Within r2SCAN, ScNiGe [Pnma] is found to have an equilibrium crystal shape (ECS) elongation of 1.12, an equilibrium crystal shape (ECS) flatness of 1.12, an area fraction of the dominant facet family in the Wulff shape of 33 %, an average surface energy of the equilibrium crystal shape of 1.601 J/m^2, a formation energy at a particle size of 5 nm of -0.652 eV per atom and an equilibrium morphology sphericity of 0.93.
Sc₄BS₃ [Cmmm] was studied in r2SCAN, where its equilibrium crystal shape (ECS) elongation equals 1.08, its equilibrium crystal shape (ECS) flatness equals 1.017, its area fraction of the dominant facet family in the Wulff shape equals 68 %, its average surface energy of the equilibrium crystal shape equals 0.85 J/m^2, its formation energy at a particle size of 5 nm equals -1.650 eV per atom and its equilibrium morphology sphericity equals 0.81.
Hg4Te2SeS [I-42m] was studied in r2SCAN+rVV10, where its equilibrium crystal shape (ECS) elongation equals 1, its equilibrium crystal shape (ECS) flatness equals 1.19, its area fraction of the dominant facet family in the Wulff shape equals 56 %, its average surface energy of the equilibrium crystal shape equals 0.263 J/m^2, its formation energy at a particle size of 5 nm equals -0.101 eV per atom and its equilibrium morphology sphericity equals 0.92.
L11 PdAg [R-3m] was studied in r2SCAN, where its equilibrium crystal shape (ECS) elongation equals 1.04, its equilibrium crystal shape (ECS) flatness equals 1, its average surface energy of the equilibrium crystal shape equals 1.30 J/m^2, its formation energy at a particle size of 5 nm equals 0.090 eV per atom and its equilibrium morphology sphericity equals 0.93.
LiSrIn₄ [Immm] was studied in r2SCAN+rVV10 (remark: with most of the surface rearranged), where its equilibrium crystal shape (ECS) elongation equals 1, its equilibrium crystal shape (ECS) flatness equals 1.007, its area fraction of the dominant facet family in the Wulff shape equals 28 %, its average surface energy of the equilibrium crystal shape equals 0.76 J/m^2, its formation energy at a particle size of 5 nm equals -0.266 eV per atom and its equilibrium morphology sphericity equals 0.96.
Within r2SCAN+rVV10, Li3Mg [Pmm2] is found to have an equilibrium crystal shape (ECS) elongation of 1.01, an equilibrium crystal shape (ECS) flatness of 1.005, an area fraction of the dominant facet family in the Wulff shape of 27 %, an average surface energy of the equilibrium crystal shape of 0.66 J/m^2, a formation energy at a particle size of 5 nm of 0.085 eV per atom and an equilibrium morphology sphericity of 0.97.
Within r2SCAN, BaPt₅Ge₁₂ [C2/m] is found to have an equilibrium crystal shape (ECS) elongation of 1.07, an equilibrium crystal shape (ECS) flatness of 1.125, an area fraction of the dominant facet family in the Wulff shape of 17 %, an average surface energy of the equilibrium crystal shape of 0.88 J/m^2, a formation energy at a particle size of 5 nm of -0.261 eV per atom and an equilibrium morphology sphericity of 0.95.
Pa₂Ir₆B [Fm3̄m] was studied in r2SCAN+rVV10, where its equilibrium crystal shape (ECS) elongation equals 1, its equilibrium crystal shape (ECS) flatness equals 1, its area fraction of the dominant facet family in the Wulff shape equals 49 %, its average surface energy of the equilibrium crystal shape equals 2.507 J/m^2, its formation energy at a particle size of 5 nm equals -0.531 eV per atom and its equilibrium morphology sphericity equals 0.97.
Within r2SCAN, cubic SrFeO₃ is found to have an equilibrium crystal shape (ECS) elongation of 1, an equilibrium crystal shape (ECS) flatness of 1, an average surface energy of the equilibrium crystal shape of 1.052 J/m^2, a formation energy at a particle size of 5 nm of -2.188 eV per atom and an equilibrium morphology sphericity of 0.95.
Within r2SCAN+rVV10, orthorhombic MoRuP is found to have an equilibrium crystal shape (ECS) elongation of 1.01, an equilibrium crystal shape (ECS) flatness of 1.03, an area fraction of the dominant facet family in the Wulff shape of 45 %, an average surface energy of the equilibrium crystal shape of 2.587 J/m^2, a formation energy at a particle size of 5 nm of -0.299 eV per atom and an equilibrium morphology sphericity of 0.94.
Within r2SCAN+rVV10, Ho₂Th [R3̄m] is found to have an equilibrium crystal shape (ECS) elongation of 1, an equilibrium crystal shape (ECS) flatness of 1.049, an area fraction of the dominant facet family in the Wulff shape of 31 %, an average surface energy of the equilibrium crystal shape of 1.28 J/m^2, a formation energy at a particle size of 5 nm of 0.286 eV per atom and an equilibrium morphology sphericity of 0.94.
Within r2SCAN, Ti2Sn [I4/mcm] is found to have an equilibrium crystal shape (ECS) elongation of 1, an equilibrium crystal shape (ECS) flatness of 1.4, an area fraction of the dominant facet family in the Wulff shape of 40 %, an average surface energy of the equilibrium crystal shape of 1.263 J/m^2 and a formation energy at a particle size of 5 nm of 0.006 eV per atom.